r2SCAN ΔSCF on r2SCAN+rVV10 geometries predicts that a surface Pt atom (bonded to 9 Pt, and to C of the adsorbate; 0.2 Å above the adsorbate-free surface's top heavy atom; one of 6 alike) beside reacted dicobalt hexacarbonyl tert-butylacetylene (split into C12H9Co2O6 (on Pt) and H (on Pt)) on bare Pt(111) slab (0.94 nm⁻² coverage) (remark: its lab check passed, but had no case like this; other products may be lower) has an EB(Pt 4f7/2) (EF = 0, calibrated to one experimental line) of 71.57 eV, a binding energy offset of the platinum 4f7/2 photoemission peak from the substrate's own peak of 0.50 eV, an initial-state contribution to the Pt 4f7/2 core-level shift relative to the substrate peak of 0.14 eV and a ΔBE_final(Pt 4f7/2) vs. substrate peak of 0.36 eV.